Calculated properties

When CsSiTe3 [Cc] is calculated with HSE06, the calculated smallest valence-to-conduction band separation at the same k-point is 1.80 eV, the calculated fundamental gap including spin–orbit effects is 1.66 eV and the calculated lowest direct bandgap including spin-orbit interaction is 1.66 eV.

We ran HSE06 on ZnCrN2 [I-42d] and found that its calculated smallest valence-to-conduction band separation at the same k-point is 1.31 eV.